{"formula": "bare (111)-oriented iridium surface", "case": "Al atom (in AlCl2; bonded to 2 Cl, and to 3 Ir of the surface) of the adsorbed product of the step AlCl3 → AlCl2* + Cl*, coverage 0.98 per nm²", "xc": "PBEsol ΔSCF on r2SCAN+rVV10 geometries", "remark": "its lab check passed, but had no case like this; its calibration, in a metal, may not carry over; the product may have lower forms", "aluminum 2p3/2 electron binding energy below the Fermi level after calibration against a single experimental peak [eV]": 73.02}
{"formula": "zinc-blende GaAs", "sg": "F4̄3m, No. 216", "case": "point defect Si(Ga), charge +1, no free-carrier scattering, 1e20 defects/cm³", "xc": "PBEsol (partly with r2SCAN force constants) + T-matrix and Boltzmann transport", "remark": "the same calculation in r2SCAN missed its lab check on dopants that give free carriers; the defect's scattering is probably a little low", "lattice thermal conductivity (T = 300 K, boundary mean free path Λ_b = 20 nm) [W/(m·K)]": 5.51, "lattice thermal conductivity (T = 300 K, boundary mean free path Λ_b = 100 nm) [W/(m·K)]": 11.5, "lattice thermal conductivity (T = 300 K, boundary mean free path Λ_b = 1000 nm) [W/(m·K)]": 21.5}
{"formula": "amorphous InGaZnO₄ generated with a cooling rate of 270 K/ps", "case": "O atom (bonded to 2 Ga and 1 Zn; 2.95 Å from the defect) at an O vacancy holding two H (charge 0; as two H on metals; the missing O was bonded to 2 Ga and 1 Zn; nearest metals Zn at 1.8 Å, Ga at 2.0 Å, Ga at 2.2 Å, In at 3.6 Å and Zn at 3.7 Å)", "xc": "r²SCAN", "remark": "not checked against measurements; a learned potential made the glass; includes a lasting rearrangement of the glass; with the core hole its sign may differ", "initial-state O 1s core-level shift (CLS) from the mean O binding energy in the defect-free film [eV]": 0.03, "defect-induced initial-state shift in the O 1s binding energy of the same atom [eV]": 0.50}
{"formula": "isolated neutral O–Te diatomic system", "case": "lowest electronic state found, classical scattering by the repulsive part of the potential, Te striking O at rest, by laboratory energy", "xc": "scalar-relativistic r2SCAN", "remark": "not checked against measurements", "nuclear stopping power per unit atomic number density at 898 eV [eV Å²]": 559, "nuclear stopping power per unit atomic number density at 2693 eV [eV Å²]": 999, "nuclear stopping power per unit atomic number density at 8975 eV [eV Å²]": 1620, "nuclear stopping power per unit atomic number density at 26926 eV [eV Å²]": 2220}